Computed values

| formula | symmetry | functional | result | measured |
|---|---|---|---|---|
| Ta2Ti2C3 | C2/m | DFT-r2SCAN | ρ 9.73 g cm⁻³; energy relative to competing phases 21 meV per atom; cohesive energy per atom 7.73 eV per atom; density of states at the Fermi level 0.29 per eV per atom | - |
| Zr2Fe3Si | P63/mmc | DFT-r2SCAN | ρ 7.15 g cm⁻³; energy relative to competing phases -4 meV per atom; cohesive energy per atom 5.46 eV per atom; density of states at the Fermi level 0.43 per eV per atom | - |
| Cr2InKO8 | R-3 | DFT-r2SCAN | ρ 3.73 g cm⁻³; energy relative to competing phases -42 meV per atom; cohesive energy per atom 4.67 eV per atom | - |
| Zr3HfN4 | Pm-3m | DFT-r2SCAN | ρ 8.83 g cm⁻³; cohesive energy per atom 7.24 eV per atom; density of states at the Fermi level 0.322 per eV per atom | - |
| Pd7Mo | P4/mmm | DFT-r2SCAN | ρ 11.75 g cm⁻³; cohesive energy per atom 4.37 eV per atom; density of states at the Fermi level 0.625 per eV per atom | - |
| TiZr2Mg2 | I4/mmm | DFT-r2SCAN | ρ 4.27 g cm⁻³; energy relative to competing phases 5 meV per atom; cohesive energy per atom 3.90 eV per atom; density of states at the Fermi level 0.58 per eV per atom | - |
| HgNd4S2 | R-3m | DFT-r2SCAN | ρ 7.02 g cm⁻³; energy relative to competing phases 92 meV per atom; density of states at the Fermi level 0.59 per eV per atom | - |
| β-Al2TiO5 | Cmcm | r2SCAN+U | ρ 3.71 g cm⁻³; energy relative to competing phases 23 meV per atom | density 3.68 g/cm³ (theoretical full density) |
| Ta2Fe3Ge | R-3m | DFT-r2SCAN | ρ 12.18 g cm⁻³; energy relative to competing phases 10 meV per atom; cohesive energy per atom 5.86 eV per atom; density of states at the Fermi level 0.84 per eV per atom | - |
| HfTlTe2 | P-3m1 | DFT-r2SCAN | ρ 8.62 g cm⁻³; energy relative to competing phases 9 meV per atom; cohesive energy per atom 4.00 eV per atom; density of states at the Fermi level 0.41 per eV per atom | - |
| TlZr4C3 | P63/mmc | DFT-r2SCAN | ρ 7.94 g cm⁻³; energy relative to competing phases 1 meV per atom; cohesive energy per atom 6.86 eV per atom; density of states at the Fermi level 0.23 per eV per atom | - |
| CuNi2B | Cmcm | DFT-r2SCAN | ρ 8.45 g cm⁻³; energy relative to competing phases 85 meV per atom; cohesive energy per atom 4.98 eV per atom; density of states at the Fermi level 0.48 per eV per atom | - |